DFT results

## TiN(111) with 1 ML O on the next N sites, H on 1/3 of the O, and adsorbed NO, coverage 1.08 per nm², intact
vdW-DF2 results
remark: an idealized termination; a bond of the surface opens
min. d(O–Ti), adsorbate O to surface Ti: 1.89 Å

## Ti(OMe)4 adsorbed on bare C54-TiSi2(001), coverage 0.64 per nm², intact
optB88-vdW results
remark: the thin slab distorts; the surface is metastable, as it has a lower form; a bond of the surface opens
min. d(O–Ti), adsorbate O to surface Ti: 1.97 Å

## O2 on bare tetragonal rutile TiO2(110), coverage 0.87 per nm², intact
r²SCAN+rVV10 results
min. d(O–Ti), adsorbate O to surface Ti: 2.56 Å
largest O-O bond length change upon adsorption: -0.001 Å